Simulation summary

[r2SCAN] orthorhombic Zr₂Ir₃Al₉ [Cmcm, no. 63]: interband ε2 (0.5 eV) = 15, interband ε2 (0.75 eV) = 15, interband ε2 (1 eV) = 18, interband ε2 (1.25 eV) = 25, interband ε2 (1.5 eV) = 25, interband ε2 (2 eV) = 28
[r2SCAN] Mg14CuZn [P-6m2]: mean Bader charge (Cu) = -3.23 e, mean Bader charge (Zn) = -2.71 e
[r2SCAN] AcCu2Al [R-3m]: reflectance (450 nm) = 40 %, reflectance (550 nm) = 61 %, reflectance (633 nm) = 71 %, reflectance (650 nm) = 70 %
[HSE06] Ac2AgIrO8 [P-1]: calculated least direct gap = 1.20 eV
[r2SCAN] BaPd2Si [R-3m]: interband ε2 (0.5 eV) = 8.4, interband ε2 (0.75 eV) = 9.1, interband ε2 (1 eV) = 7.4, interband ε2 (1.25 eV) = 6.2, interband ε2 (1.5 eV) = 8.3, interband ε2 (2 eV) = 10
[r2SCAN] monoclinic Mn₃Au₇ [C2/m, no. 12]: net moment = 0.0 μB/atom
[r2SCAN] tetragonal LaNi₉Si₂ [I4₁/amd, no. 141]: unscreened plasma energy of free electrons = 2.79 eV, least unscreened plasma energy over polarisations = 2.18 eV, lowest plasmon = 14.94 eV, plasmonic quality −ε1/ε2 at 633 nm = 0.44, sunlight absorbed by an opaque piece = 34 %, daylight through a 10 nm film = 21 %
[r2SCAN] cubic Eu₂IrH₆ [Fm3̄m, no. 225]: volume = 12 Å³/atom